Compound, Symmetry, System, observed, Method, Remark, Magnetization M [μ_B/atom]
TiNiSi-type CoMnGe, -, "(001) surface plane, t_film = 14.0 Å", -, r²SCAN, -, 1.4
Ta2TiO6, P42/mnm, -, -, r²SCAN, -, 0.2
MnInI3, -, "(110)-oriented film, about 8 Å thick, orientation given in the ordered crystal's axes, with bromine in place of the outermost iodine", -, DFT-LDA, -, 1.0
W3MnB8, Pm, -, -, DFT-LDA, -, 0.0
RuCo2Cu, I-4m2, -, -, GGA-PBEsol, doubtful: a reported test of magnetic order or of stability may not show what is said of it, 0.1
CuBa2Si2O7, P-421m, -, -, PBEsol+SOC, -, 0.1
VK2Br6, Fm-3m, "(111) surface plane, t_film = 5.9 Å", -, r²SCAN+SOC, -, 0.1
FePd2Zn, P4/mmm, "(110) surface, 7.8 Å film", -, HSE12s, -, 0.9
FeNaGe2O6 pyroxene, -, "(110) surface plane, t_film = 13.1 Å", -, HISS, not the ground state, 0.5
ZrNb4Mn5, P4/mmm, "(101) surface, 11.9 Å film", -, HSE, -, 0.4
AuAgPdCr, Pmmm, -, -, DFT-LDA, -, 1.0
Fe4ScAs2, P42/mnm, "(100) surface plane, t_film = 10.4 Å", -, HSE, -, 1.5
RhCs4O4, C2/m, "(010) surface plane, t_film = 9.9 Å", -, HISS, -, 0.3
Zn2CoMn, I4/mmm, "(100) surface plane, t_film = 5.5 Å", -, GGA-PBEsol, -, 1.1
Co5V2Ta, I4/mmm, "(100) surface plane, t_film = 5.4 Å", -, GGA-PBEsol, -, 0.3
RuCoNi, Pmm2, -, -, optPBE-vdW, -, 0.6
Ni3Co, R-3m, -, "Co0.25Ni0.75 (alloy, Fm-3m): saturation moment per atom = 0.89 μB", GGA-PBEsol, -, 0.9
Ba2SrMnO6, Fm-3m, -, -, vdW-DF, -, 0.1
Rh3Mn2Sb, P-3m1, "(10-10) surface plane, t_film = 15.0 Å", -, r²SCAN, -, 1.5
Rh3Ta, -, "(0001)-oriented film, ≈11 Å thick, Rh → Co substitution at the outermost Rh sites", -, r²SCAN, -, 0.4
MoZnF6, C2/m, "isolated sheet, 1 ML", -, DFT-LDA, -, 0.2
MnPt4Fe2Co3, P2/m, -, -, GGA-PBEsol, -, 1.6
Mn3B2, P4/mbm, "(101) surface plane, t_film = 6.4 Å", -, r²SCAN, -, 1.3
ZnCo2Mn, Fm-3m, -, -, r²SCAN, -, 1.5